Calculated properties

| Crystal | Functional | Remark | Site-to-site jump frequency per path along the easiest direction at 25 °C [s⁻¹] | Site-to-site jump frequency per path along the easiest direction at 100 °C [s⁻¹] | Site-to-site jump frequency per path along the easiest direction at 250 °C [s⁻¹] | Site-to-site jump frequency per path along the easiest direction at 400 °C [s⁻¹] |
|---|---|---|---|---|---|---|
| a single Ru adatom on Ru(0001) with Ta in a quarter of its top layer | transition-state theory on r2SCAN+rVV10 | not checked against measurements; functionals disagree on its spin; the added element's arrangement is assumed | 2200 | 150000 | 1.7e+07 | 2.5e+08 |
| single Cu adatom on a pseudomorphic two-layer Ni film on Cu(100) | transition-state theory on PBEsol | not checked against measurements; the added element's arrangement is assumed | 43 | 6700 | 2.1e+06 | 5.2e+07 |